First-principles data

| Crystal | Symmetry | System | Functional | Result |
|---|---|---|---|---|
| CoPt2Si6 | P-3m1, trigonal | - | r2SCAN | DOS within ~0.2 eV of EF 0.162 states/eV per atom |
| MgScPtAu | F-43m, cubic | in the MgScPtCu lattice | r2SCAN | DOS within ~0.2 eV of EF 0.417 states/eV per atom; ⟨vF⟩ 9.284 10⁵ m/s; Drude ħω_p (rms average over x, y and z) 7.321 eV; directionally averaged resistivity–mean free path product 8.358 10⁻¹⁶ Ω m² |